DFT results

## Cl_O in a-InGaZnO$_{4}$, fourfold O site in the pristine host, with Ga at 1.83 Å and In at 2.11, 2.18 and 2.27 Å
DD-PBE0 results
remark: a learned potential made the glass; not checked against measurements; one site in one model; a lower form of another sort isn't counted
reaction energy of filling the O vacancy (negative if favourable) (from ½Cl2, charge 0 when empty and +1 when filled, Fermi level at the conduction band minimum): -0.38 eV
reaction energy of filling the O vacancy (negative if favourable) (from ½Cl2, charge +2 when empty and +1 when filled, Fermi level at the conduction band minimum): -1.79 eV